Computed values

Sc4Bi3Te in Cmmm, interstitial Fe
functional: r2SCAN+rVV10
single-atom iron binding energy in the host: -1.21 eV
volume change on inserting one Fe atom: 14.5 Å³
difference in total cell magnetic moment (with minus without one interstitial Fe atom): 1.41 μB

Zr6O2N in Pnnm, Fe interstitial (Fe_i)
functional: r2SCAN
single-atom iron binding energy in the host: -2.49 eV
volume change on inserting one Fe atom: 13.6 Å³
difference in total cell magnetic moment (with minus without one interstitial Fe atom): 0.00 μB

copper silicide (Cu3Si) in P6_3/mmc, Fe interstitial (Fe_i)
functional: r2SCAN
remark: with the framework broken
single-atom iron binding energy in the host: -3.01 eV

ordered Hf0.2Zr0.8C in I4/mmm, Fe interstitial (Fe_i)
functional: r2SCAN
single-atom iron binding energy in the host: -5.48 eV
volume change on inserting one Fe atom: 16.9 Å³
difference in total cell magnetic moment (with minus without one interstitial Fe atom): 3.37 μB

thorium uranium copper silicide (ThUCu4Si4) in P4/mmm, Fe interstitial (Fe_i)
functional: r2SCAN
single-atom iron binding energy in the host: -1.24 eV
volume change on inserting one Fe atom: 9.5 Å³
difference in total cell magnetic moment (with minus without one interstitial Fe atom): 1.94 μB

intermetallic TaW in Fd-3m, Fe interstitial (Fe_i)
functional: r2SCAN
remark: sensitive to the k-mesh
single-atom iron binding energy in the host: -5.40 eV